We ran r2SCAN+rVV10 on C16H12N2O4PbS (No. 2) and found that its electron density-of-states effective mass is 8.4 mₑ, its effective DOS N_c (T = 300 K) is 6.1e+20 cm^-3, its E_CB2 − E_CB1 is 0.01 eV, its hole eff. mass is 11 mₑ, its valence band DOS mass is 11 mₑ and its hole effective density of states (Nv) at room temperature is 8.9e+20 cm^-3. We ran r2SCAN+rVV10 on RbBaNpS4 (No. 107) and found that its electron density-of-states effective mass is 8.7 mₑ, its effective DOS N_c (T = 300 K) is 6.4e+20 cm^-3, its separation between the lowest conduction band and the next one of the same spin is 0.06 eV, its hole eff. mass is 4.4 mₑ, its valence band DOS mass is 5.5 mₑ and its hole effective density of states (Nv) at room temperature is 3.2e+20 cm^-3. We ran r²SCAN on KLiPdF5 (No. 15) and found that its electron density-of-states effective mass is 9.4 mₑ, its effective DOS N_c (T = 300 K) is 7.2e+20 cm^-3, its separation between the lowest conduction band and the next one of the same spin is 0.25 eV, its hole eff. mass is 0.63 mₑ, its valence band DOS mass is 5.2 mₑ and its hole effective density of states (Nv) at room temperature is 3e+20 cm^-3. We ran r2SCAN+rVV10 on RaHfS3 (Pm-3m) and found that its electron density-of-states effective mass is 1.1 mₑ, its effective DOS N_c (T = 300 K) is 2.8e+19 cm^-3, its E_CB2 − E_CB1 is 0.00 eV, its hole eff. mass is 0.92 mₑ, its valence band DOS mass is 3.2 mₑ and its hole effective density of states (Nv) at room temperature is 1.5e+20 cm^-3. We ran r2SCAN+rVV10 on DyHBr2 (No. 160) and found that its electron density-of-states effective mass is 4.5 mₑ, its effective DOS N_c (T = 300 K) is 2.4e+20 cm^-3, its E_CB2 − E_CB1 is 0.11 eV, its hole eff. mass is 1.3 mₑ, its valence band DOS mass is 1.5 mₑ and its hole effective density of states (Nv) at room temperature is 4.8e+19 cm^-3. We ran r²SCAN on scheelite CsRuO4 and found that its electron density-of-states effective mass is 5.0 mₑ, its effective DOS N_c (T = 300 K) is 2.8e+20 cm^-3, its separation between the lowest conduction band and the next one of the same spin is 0.03 eV, its hole eff. mass is 39 mₑ, its valence band DOS mass is 23 mₑ and its hole effective density of states (Nv) at room temperature is 2.8e+21 cm^-3. When TaTeO5 (P1) is calculated with r²SCAN, the electron density-of-states effective mass is 1.8 mₑ, the effective DOS N_c (T = 300 K) is 6.1e+19 cm^-3, the E_CB2 − E_CB1 is 0.93 eV, the hole eff. mass is 2.3 mₑ, the valence band DOS mass is 4.8 mₑ and the hole effective density of states (Nv) at room temperature is 2.7e+20 cm^-3. We ran r2SCAN+rVV10 on (NH4)2PdCl6 (No. 14) and found that its electron density-of-states effective mass is 1.2 mₑ, its effective DOS N_c (T = 300 K) is 3.3e+19 cm^-3, its E_CB2 − E_CB1 is 0.00 eV, its hole eff. mass is 2.1 mₑ, its valence band DOS mass is 4.3 mₑ and its hole effective density of states (Nv) at room temperature is 2.2e+20 cm^-3. We ran r2SCAN+rVV10 on Rb2BiNpS4 (P2/m) and found that its electron density-of-states effective mass is 0.74 mₑ, its effective DOS N_c (T = 300 K) is 1.6e+19 cm^-3, its separation between the lowest conduction band and the next one of the same spin is 0.07 eV, its hole eff. mass is 12 mₑ, its valence band DOS mass is 9.5 mₑ and its hole effective density of states (Nv) at room temperature is 7.4e+20 cm^-3. We ran r2SCAN+rVV10 on MgS2O6·6H2O (P-1) and found that its electron density-of-states effective mass is 1.7 mₑ, its effective DOS N_c (T = 300 K) is 5.5e+19 cm^-3, its E_CB2 − E_CB1 is 0.52 eV, its hole eff. mass is 6.2 mₑ, its valence band DOS mass is 8.8 mₑ and its hole effective density of states (Nv) at room temperature is 6.6e+20 cm^-3. We ran r2SCAN+rVV10 on C12H16BrFN2Pd (No. 2) and found that its electron density-of-states effective mass is 3.7 mₑ, its effective DOS N_c (T = 300 K) is 1.8e+20 cm^-3, its E_CB2 − E_CB1 is 0.22 eV, its hole eff. mass is 18 mₑ, its valence band DOS mass is 9.8 mₑ and its hole effective density of states (Nv) at room temperature is 7.7e+20 cm^-3. When K3Li2CuF8 (No. 164) is calculated with r²SCAN, the electron density-of-states effective mass is 18 mₑ, the effective DOS N_c (T = 300 K) is 1.9e+21 cm^-3, the separation between the lowest conduction band and the next one of the same spin is 0.00 eV, the hole eff. mass is 20 mₑ, the valence band DOS mass is 18 mₑ and the hole effective density of states (Nv) at room temperature is 2e+21 cm^-3.